## Y16Bi15WO48 [R3]
HSE06 hybrid DFT results
calculated bandgap energy: 1.86 eV

## sodium tin selenide Na<sub>2</sub>Sn<sub>2</sub>Se<sub>3</sub> [No. 199]
r²SCANh results
calculated bandgap energy: 1.62 eV

## MgGeTeO<sub>6</sub> [No. 102]
HSE06 hybrid DFT results
calculated bandgap energy: 3.15 eV

## silver gallium aluminum oxide Ag<sub>8</sub>GaAl<sub>7</sub>O<sub>16</sub> [No. 164]
HSE06 hybrid DFT results
calculated bandgap energy: 2.77 eV